Calculated properties

Cd4ZnS4Se [R3m] (+3.6% biaxial strain in the (0001) plane) was studied in HSE06, where its theoretical band gap equals 1.9 eV.

Within HSE06, Ga3Al2As3P2 [No. 8] (+2.25% shear strain between [001] and [010]) is found to have a theoretical band gap of 2.0 eV.

Within HSE06, SrCuPb [No. 109] (on the lattice of SrCuGe) is found to have a theoretical band gap of 0.0 eV.

Within PBE0-1/3+SOC, ordered MgSe0.5Te0.5 [No. 122] is found to have a theoretical band gap of 4.2 eV.

LiAgCu [No. 44] was studied in HSE06, where its theoretical band gap equals 0.0 eV.

Within HSE06+D3(BJ), trigonal Se [P3121] is found to have a theoretical band gap of 1.6 eV. As measured, Se (P3121) has a band gap of 1.79 eV.

CdZn6Te7 [R3m] was studied in WC, where its theoretical band gap equals 1.1 eV.

Li5CuO4 [No. 12] (-1.5% biaxial strain in the (100) plane, other dimensions held) was studied in HSE06, where its theoretical band gap equals 2.8 eV.

Within LC-ωPBE, Rb4H2O2BrCl [No. 6] is found to have a theoretical band gap of 10.5 eV.

Within GW (G0W0@r2SCAN), Sr2BiI [No. 166] (on the lattice of Ca2BiI) is found to have a theoretical band gap of 1.4 eV.

Within HSE06, Sn2Cd3SeTe4 [No. 166] is found to have a theoretical band gap of 0.0 eV.

L12 zirconium trialuminide [No. 221] (on the lattice of ZrPt3) was studied in PBEsol, where its theoretical band gap equals 0.0 eV. As measured, unstrained ZrAl3 (tetragonal, I4/mmm) has a band gap of 0 eV (a metal, no gap).